First-principles data

FeNiSe4 [P2_1/c, no. 14] was studied in GGA-PBEsol, where its incompressibility equals 124 GPa.